LAK + Landauer transport predicts that boron at a Σ13 (431)[-111] symmetrical tilt grain boundary in body-centered cubic tungsten (interstitial, 0.98 solute atoms per nm²) (remark: the same calculation in r2SCAN missed its lab check on pure metals' clean boundaries; the functionals differ widely on the added resistance; may not be converged) has an impurity-induced excess boundary resistance (resistance × area) of -0.14 fΩ m², a RA of 1.75 fΩ m², a mean probability of electron backscattering at the interface of 55.7 % and a Landauer–Büttiker conductance per unit area of 0.3179 ×10¹⁵ S/m².
r2SCAN + Landauer transport gives the hcp-Ru Σ7 (0001) twist GB with Co at the boundary (substituting for Ru, 0.75 solute atoms per nm²) (remark: this method missed its lab check on pure metals' clean boundaries; what a magnetic solute adds depends strongly on the functional; the functionals differ on the solute's moment; may not be converged) an impurity-induced excess boundary resistance (resistance × area) of 0 fΩ m², a RA of 0.627 fΩ m², a mean probability of electron backscattering at the interface of 51.4 % and a Landauer–Büttiker conductance per unit area of 0.8193 ×10¹⁵ S/m².
LAK + Landauer transport gives Sc at the Σ17 (410)[001] symmetric tilt grain boundary in fcc Cu (substituting for Cu, 3.79 solute atoms per nm²) (remark: the same calculation in r2SCAN missed its lab check on pure metals' clean boundaries; may not be converged) an impurity-induced excess boundary resistance (resistance × area) of 0.118 fΩ m², a RA of 0.251 fΩ m², a mean probability of electron backscattering at the interface of 22.1 % and a Landauer–Büttiker conductance per unit area of 0.8825 ×10¹⁵ S/m².
PBEsol + Landauer transport gives W at the Σ9 (114)[1-10] symmetric tilt grain boundary in fcc Rh (substituting for Rh, 3.26 solute atoms per nm²) (remark: the same calculation in r2SCAN missed its lab check on pure metals' clean boundaries; may not be converged) an impurity-induced excess boundary resistance (resistance × area) of 0.101 fΩ m², a RA of 0.520 fΩ m², a mean probability of electron backscattering at the interface of 55.0 % and a Landauer–Büttiker conductance per unit area of 1.059 ×10¹⁵ S/m².
r2SCAN + Landauer transport predicts that the Ni-decorated Σ3(110) twist GB in bcc-Mo (substituting for Mo, 4.75 solute atoms per nm²) (remark: this method missed its lab check on pure metals' clean boundaries; may not be converged) has an impurity-induced excess boundary resistance (resistance × area) of 0.012 fΩ m², a RA of 0.771 fΩ m², a mean probability of electron backscattering at the interface of 47.2 % and a Landauer–Büttiker conductance per unit area of 0.6114 ×10¹⁵ S/m².